Crystal, Space group, Case, Theory, Remark, Result
zircon-type ZrSiO₄, -, "interstitial O (Oᵢ), at the defect's most favorable μ limit", r2SCAN with HSE06 band edges, further charges may be stable, E_form at the VBM (q = +2) 2.48 eV; E_form at the VBM (q = +1) 2.71 eV; E_form at the VBM (q = 0) 3.68 eV; E_form at the VBM (q = -1) 6.77 eV; E_form at the VBM (q = -2) 9.84 eV
θ-Al2O3, C2/m, "C on O's site, site 4i at 0.5 0 0.76", r2SCAN with HSE06 band edges, further charges may be stable, (+4/+3) thermodynamic transition level above the valence band edge 0.94 eV; (+4/+3) thermodynamic transition level below the conduction band edge 5.62 eV; (+3/+1) thermodynamic transition level above the valence band edge 1.63 eV; (+3/+1) thermodynamic transition level below the conduction band edge 4.93 eV; (+1/0) thermodynamic transition level above the valence band edge 2.26 eV; (+1/0) thermodynamic transition level below the conduction band edge 4.30 eV
ZnMg₂Te₃, Cc, "N on the Te site (N_{Te}), 4a position with (x, y, z) = (0.38, 0.24, 0.62)", r2SCAN+rVV10 with HSE06 band edges, further charges may be stable, zero-phonon transition energy for electron capture by the q = 0 defect 2.57 eV
BeLiP, P4/nmm, "O on the P site (O_{P}), at the defect's most favorable μ limit", r2SCAN with HSE06 band edges, -, E_form at the VBM (q = +1) 1.16 eV; E_form at the VBM (q = -2) 5.81 eV; E_form at the VBM (q = -3) 8.19 eV
yttrium(III) oxide, Ia3̄, "diffusion of the C_{O}-V_{O} complex, bixbyite, net charge 0", HSE06 hybrid DFT, -, migration barrier for 3D diffusion 2.56 eV; maximum saddle-point energy of jumps in which the solute moves 2.39 eV
4H-carborundum, P6₃mc, "Cl on the C site (Cl_{C}), on the 2b lattice site, (x, y, z) = (1/3, 2/3, 0.44)", HSE06 hybrid DFT, -, free-to-bound emission linewidth at room temperature (hole capture in charge state +2) 0.45 eV
BaAu2Se2, I41/amd, "(103) surface, ending in half a plane of Au over Se", r2SCAN+rVV10, -, "shift of the outer Au atoms toward the vacuum, relative to the slab midplane -1.36 angstrom"
LaGa2Al2, I4/mmm, "(112) surface, ending in Ga over LaAl2", r2SCAN meta-GGA, -, WF 3.91 eV
V₂AlO₄, I4₁/amd, "(001) surface plane, terminated by half a layer of Al over V₂O₄", r2SCAN meta-GGA, -, isotropic part of the surface stress tensor (positive for tension) 1.2 N/m
GaCd₂AgS₄, I4̄2m, Mg on the Ga site (Mg_{Ga}), r2SCAN with HSE06 band edges, further charges may be stable, unpaired-spin count for q = 0 1; unpaired-spin count for q = -1 0.00
wurtzite aluminium nitride, -, Sc–Y defect pair (Sc_{Al}–Y_{Al}), PBE0, -, "complex binding energy ((Sc_{Al}–Y_{Al})• from Sc_{Al}× + Y_{Al}•, positive means attraction) -0.03 eV; complex binding energy ((Sc_{Al}–Y_{Al})× from Sc_{Al}× + Y_{Al}×, positive means attraction) -0.02 eV"
MnW₂B₂, P4/mbm, "(110) surface plane, terminated by half a layer of B over W and, on the other side, terminated by half a layer of B over W₂B₂", r2SCAN meta-GGA, -, avg. surface energy γ_s 3.56 J/m²; mean tensile surface stress τ (in-plane average) 3.3 N/m
Ge₃PO₄F₃, R3, "(101̄0) surface plane, terminated by half a layer of F over Ge (out of GeF), GeO (out of Ge₂O) and O, from the bulk band edges", r2SCAN meta-GGA, -, E_vac − E_VBM 7.33 eV
Cu₃SnP₄O₁₆, Pm, "(010) surface plane, terminated by 2 O over CuSnP₂O₄, from the bulk band edges", r2SCAN meta-GGA, -, E_vac − E_CBM 7.58 eV
platinum(IV) selenide, R3̄m, "(0001) surface plane, terminated by Se over Pt, Se and Se", r2SCAN+rVV10, -, energy per unit area to cleave the crystal 22.6 meV/Å^2; isotropic part of the surface stress tensor (positive for tension) 0.1 N/m
SnCdAg₂Se₂S₂, Fmm2, "Fe on the Sn site (Fe_{Sn}), at the defect's most favorable μ limit", r2SCAN+rVV10 with HSE06 band edges, -, formation energy with the Fermi level at midgap 1.05 eV